[WC] hexagonal sodium lithium sulfide NaLiS2 (#194): hole effective mass (harmonic mean over directions) = 0.710 mₑ
[GFN1-xTB (tight binding)] orthorhombic Mo2S3Se (#25), (010) plane strained biaxially by +2.4% (remark: doubtful: it relaxed to a cell whose proportions differ from the given one's by over 8%): hole effective mass (harmonic mean over directions) = 1.294 mₑ, energy relative to the unstrained structure = 11.39 meV/atom, direction-averaged in-plane stress σ_ip (positive for tension) = 3.957 GPa
[rev-vdW-DF2] ZnSn3O4 (P4mm), at 0.5 GPa: hole effective mass (harmonic mean over directions) = 0.936 mₑ
[r²SCAN+rVV10] orthorhombic rubidium potassium aluminum chloride RbKAl2Cl8 (#65): hole effective mass (harmonic mean over directions) = 3.122 mₑ